A F-for-O substitution complexed with a Hf-for-Y substitution in C-type yttrium oxide (charge -1, spin 1/2, on the Y site with 6 O at a mean 2.28 Å, about C1 symmetry, nucleus: Y with 6 O at 2.24 to 2.38 Å, 3.71 Å from the atom with the most spin) was studied in HSE (remark: hardly checked against measurements for such a metal; the orbital term is left out, and may be large; the isotropic part lacks core polarization), where its smallest-magnitude principal value of the ⁸⁹Y hyperfine tensor equals -17.9 MHz, its intermediate-magnitude principal component of A(⁸⁹Y) equals -18.8 MHz and its largest-magnitude principal value of the ⁸⁹Y hyperfine tensor equals -27.1 MHz.